* Pt3In in No. 194, V_{In}^{0} defect, 24-atom cell: HISS density of electronic states g(E) within roughly 0.4 eV on either side of the Fermi level 0.681 states/eV per atom
* Pt2Ni3B2 in No. 12: DFT-PBEsol bulk modulus K 264 GPa
* RbNaTeBr6 in P312, (11-20) surface, 11.0 Å film: DFT-HSE06 E_vac − E_VBM 6.66 eV
* Sc3SiTe2 in C2/m, (010) surface, 12.0 Å film: HSE12 E_vac − EF 3.58 eV
* Ba3GeO(001) surface in No. 62, 7.4 Å film: DFT-HSE06 E_vac − E_VBM 1.81 eV
* VCo3(111) surface in No. 221, 10.0 Å film: PET-OMat-S (machine-learned potential) surface energy σ 2.51 J m⁻²
* MgScGa in No. 62: BEEF-vdW (remark: doubtful: it includes the strain energy of another functional's geometry) formation energy -0.38 eV/atom
* ZrAuCu(11-20) surface in No. 187, 13.4 Å film: DFT (LDA) (remark: doubtful: it includes the strain energy of another functional's geometry) surface energy σ 2.16 J m⁻²